Compound & Symmetry & Method & VB1–VB2 splitting [eV] \\
\hline
Na5H7Se4O18 & P-1 & r2SCAN meta-GGA & 0.00 \\
KSn2(PO4)3 & R-3c & r2SCAN meta-GGA & 0.05 \\
KPaSb2 & R-3m & r2SCAN+rVV10 & 0.00 \\
Ga4SnO8 & C2/m & r2SCAN meta-GGA & 0.15 \\
CaIn2I4 & C2/m & r2SCAN+rVV10 & 0.46 \\
NaCa3Sb2H & Immm & r2SCAN+rVV10 & 0.11 \\
CsTlCl3 & I4/m & r2SCAN+rVV10 & 1.41 \\
Ca4SnTe5 & I4/mmm & r2SCAN+rVV10 & 1.48 \\
C13H15ClO & P-1 & r2SCAN+rVV10 & 0.00 \\
Fr2Sr2BiSb & P4mm & r2SCAN+rVV10 & 0.00 \\
C16H11Cl2NO4 & P-1 & r2SCAN+rVV10 & 0.18 \\
Mo3Te4Se2 & P3m1 & r2SCAN+rVV10 & 0.10 \\
BiAuO3 & Pbcm & r2SCAN meta-GGA & 0.71 \\
CsGeAsCl6 & P312 & r2SCAN+rVV10 & 0.40 \\
CuInGeS4 & I-4 & r2SCAN meta-GGA & 0.00 \\
Ti4OTe9I4 & C2/c & r2SCAN+rVV10 & 0.00 \\